DFT results

compound & case & functional & result \\
\hline
tetragonal SrTiO$_3$(001) exposing a bare TiO$_2$ surface plane & etch step *OH + *OH → *O + H2O(g) (H2O forming from OH and a neighbouring OH; once the site has reacted with 2 HCl), simulation cell with a 1.21 nm² cross-section parallel to the surface & r2SCAN+rVV10 & interatomic O-H distance in the activated complex (bond made by the reaction) 1.10 angstrom; O-H separation at the saddle point (bond broken in the reaction) 1.39 angstrom; O-Sr distance at the transition state, a bond that the reaction breaks, shorter of two 2.89 angstrom; r‡(O-Sr), longer of two cleaved bonds 3.24 angstrom; O-Ti distance at the transition state, a bond that the reaction breaks, shorter of two 2.23 angstrom; r‡(O-Ti), longer of two cleaved bonds 2.37 angstrom \\
alpha-cristobalite SiO$_2$ (101) surface, single silanol coverage 4.9 /nm² & reaction O-VO(OiPr)2* → O-VO(OH)(OiPr)* + MeCH=CH2 (alkene elimination; following O-H* + VO(OiPr)3 → O-VO(OiPr)2* + iPrOH; the grafted V is bonded to one O of the surface), cell cross-section 1.63 nm² parallel to the surface & r2SCAN+rVV10 & R(O-H) in the transition-state geometry, new bond 1.78 angstrom; TS bond length of the O–C bond that is cleaved 2.71 angstrom; TS bond length of the C–H bond that is cleaved 1.16 angstrom; lower bound on ν$_{imag}$ at the transition state 320 cm^-1 \\